ferroelectric lithium metatantalate in R3c, Er-on-Li substitution by DD-RSH-CAM (remark: this charge state isn't settled) → shortest Er–O separation, defect charge +2 2.16 angstrom, off-centre displacement of the Er atom at charge +2 0.27 angstrom, shortest Er–O separation, defect charge +1 2.16 angstrom, off-centre displacement of the Er atom at charge +1 0.33 angstrom
tetragonal PbTiO3 in P4mm, Er on Pb's site by HSE06 hybrid DFT → shortest Er–O separation, defect charge +1 2.32 angstrom, off-centre displacement of the Er atom at charge +1 0.15 angstrom, shortest Er–O separation, defect charge 0 2.31 angstrom, off-centre displacement of the Er atom at charge 0 0.18 angstrom
argutite (germanium oxide), Er-on-Ge substitution by DD-RSH-CAM → shortest Er–O separation, defect charge +1 2.03 angstrom, off-centre displacement of the Er atom at charge +1 0.39 angstrom, shortest Er–O separation, defect charge 0 2.03 angstrom, off-centre displacement of the Er atom at charge 0 0.29 angstrom, shortest Er–O separation, defect charge -1 2.12 angstrom, off-centre displacement of the Er atom at charge -1 0.02 angstrom